Calculated properties

Formula & Symmetry & System & Method & Remark & Net spin moment of the cell [μB] & Largest spin moment on one atom [μB] \\
\hline
Hf$_2$N$_2$S & P$\bar{3}$m1 & substitutional C on the N site (C$_{\mathrm{N}}$), 25% C & DFT-r2SCAN & doubtful: the moment doesn't fit the electron count, so bands are partly filled on this k-mesh & 0.781 & 0.352 \\
CuPt-ordered In$_{0.5}$Al$_{0.5}$P & R3m & substitutional Sn on the P site (Sn$_{\mathrm{P}}$) (next to 3 Al and 1 In), 1 in 14 & DFT-PBE & doubtful: the moment doesn't fit the electron count, so bands are partly filled on this k-mesh & 0.811 & 0.218 \\
GeSi$_2$O$_6$ & C2 & neutral Ge monovacancy (V$_{\mathrm{Ge}}$), 36-atom cell & DFT-PBE & - & 4 & 0.536 \\
Mg$_3$GaAlO$_6$ & R3m & substitutional N on the O site (N$_{\mathrm{O}}$) (site 4 of 6), 1 in 24 & DFT-r2SCAN & - & 1 & 0.585 \\
Sc3InN4 & Pm-3m & neutral In vacancy, 32-atom cell & DFT (LDA) & doubtful & 0.249 & 0.015 \\
GeSb$_2$SeTe$_3$ & R3m & neutral Ge monovacancy (V$_{\mathrm{Ge}}$), 28-atom cell & DFT-PBE & - & 0.034 & 0.006 \\
HfSiO$_4$ & P$\bar{6}$m2 & substitutional P on the O site (P$_{\mathrm{O}}$) (next to 1 Si), 1 in 24 & DFT-r2SCAN & - & 1 & 0.354 \\
Rb$_2$GeS$_3$ & C2/m & substitutional N on the S site (N$_{\mathrm{S}}$) (6-fold site), 16.7% N & PW91 & - & 1 & 0.892 \\
MnRu$_3$ & P6$_3$/mmc & neutral Ru on the Mn site (Ru$_{\mathrm{Mn}}$), 24-atom cell & DFT (LDA) & doubtful & 0.004 & 0.004 \\
Zn2Mn3O8 & P63mc & neutral O vacancy (next to 3 Mn and 1 Zn), 26-atom cell & DFT-PBE & doubtful: the moment doesn't fit the electron count, so bands are partly filled on this k-mesh & 19.74 & 2.817 \\
wurtzite ZnO & P6$_3$mc & substitutional N on the O site (N$_{\mathrm{O}}$), 6.25% N & DFT-PBEsol & - & 0.952 & 0.256 \\
MgZnSiO$_4$ & Imma & substitutional Sb on the Si site (Sb$_{\mathrm{Si}}$), 1 in 4 & DFT (LDA) & doubtful & 0.369 & 0.088 \\
ZnSiN$_2$ & P3m1 & neutral N monovacancy (V$_{\mathrm{N}}$) (next to 1 Si), 36-atom cell & DFT-PBEsol & - & 1 & 0.141 \\
MgZn5O6 & R3 & neutral Zn vacancy (site 3 of 3), 24-atom cell & DFT-PBE & doubtful: the moment doesn't fit the electron count, so bands are partly filled on this k-mesh & 1.82 & 0.301 \\
WMoSe$_3$Te & P3m1 & neutral interstitial H atom (H$_{\mathrm{i}}$), 24-atom cell & PBE+D3(BJ) & doubtful & 0.198 & 0.039 \\
MoCrS$_4$ & P$\bar{6}$m2 & neutral Cr on the S site (Cr$_{\mathrm{S}}$) (next to 3 Cr), 24-atom cell & rVV10 & doubtful & 5.997 & 3.911 \\
CsRb4Ca2As3 & I4/mmm & neutral As vacancy (4-fold site), 30-atom cell & DFT-PBE & doubtful & 0.151 & 0.003 \\
KCuNb$_2$O$_6$ & R32 & neutral O monovacancy (V$_{\mathrm{O}}$) (3-fold site), 40-atom cell & DFT-PBE & doubtful: the moment doesn't fit the electron count, so bands are partly filled on this k-mesh & 0.510 & 0.045 \\
Sc$_2$InN$_3$ & C2/m & substitutional Pb on the In site (Pb$_{\mathrm{In}}$), 25% Pb & LAK & - & 1 & 0.181 \\
CuGaW$_2$O$_8$ & P2 & neutral W monovacancy (V$_{\mathrm{W}}$) (6-fold site), 24-atom cell & DFT-r2SCAN & - & 2 & 0.866 \\
WCrS$_2$Se$_2$ & P3m1 & substitutional As on the S site (As$_{\mathrm{S}}$) (next to 3 Cr), under -2% of biaxial strain in the (0001) plane, 1 in 8 & DFT-PBE & doubtful & 0.111 & 0.095 \\
InGa$_3$Te$_2$Se$_2$ & P3m1 & substitutional Sb on the Te site (Sb$_{\mathrm{Te}}$) (next to 3 In), 1 in 8 & PBE+rVV10L & doubtful: the moment doesn't fit the electron count, so bands are partly filled on this k-mesh & 0.525 & 0.107 \\
β-Mn$_2$V$_2$O$_7$ & C2/m & neutral vanadium monovacancy (v$_{\mathrm{V}}$), 33-atom cell & RPBE & not the ground state & 25 & 4.485 \\
In$_2$GaAlO$_6$ & P1 & neutral In monovacancy (V$_{\mathrm{In}}$) (6-fold site), 30-atom cell & DFT-PBEsol & - & 3 & 0.537 \\